{"compound": "Al4N3P", "space_group": "P3m1", "system": "Ge substituting for P, 1 in 4", "method": "PET-OMAD-S (machine-learned potential)", "substitution energy E_sub [eV]": 1.26}